Computed values

Formula; System; Method; Remark; Alloy formation energy referenced to the corresponding GeS and GeTe sheets [meV atom⁻¹]
Ge2TeS; sheet; PBEsol; doubtful: it includes the strain energy of another functional's geometry; 23.80